* Ni2ZnSi2 (P-3m1): DFT (r2SCAN) modulus of rigidity 78 GPa, modulus of elasticity 202 GPa
* ordered Mg$_{0.8}$Cd$_{0.2}$Se (R3m), (11$\bar{2}$3) slab: r2SCAN+rVV10 (remark: may be polar) surface energy σ 0.71 J/m2
* Pd6SnBi2 (Pnma): r2SCAN+rVV10 formation enthalpy -0.33 eV per atom
* ZrNi$_4$Zn (F$\bar{4}$3m): DFT (r2SCAN) second-highest principal plasma energy divided by the highest 1, flat-surface solar absorptance 37 %, T$_{vis}$ (daylight, 10 nm thick film) 29 %, localised surface plasmon Q factor (−ε$_1$/ε$_2$) for 800 nm light 0.361, reflectance at 800 nm 69 %, polarization contrast in reflectance at 800 nm 0 points
* BaSiN$_2$ (Cmce): r2SCAN's bands fitted to HSE06's (with spin-orbit coupling) input bandgap (HSE06+SOC) 4.12 eV
* CdBeSe$_2$ (Pna2$_1$): DD-r2SCANH with spin-orbit coupling calculated bandgap energy 3.17 eV
* Pr$_2$WC$_2$ (P4$_2$/mnm): r2SCAN, for the best-conducting or the mean polarisation (remark: above a zero of ε1 at 0.46 eV that is too damped to count) lowest plasmon energy for the electric field along the most conductive direction or averaged over directions 15.40 eV
* Sc$_4$TeS$_2$ (Cmcm), (130) slab: r2SCAN+rVV10 surface energy σ 0.88 J/m2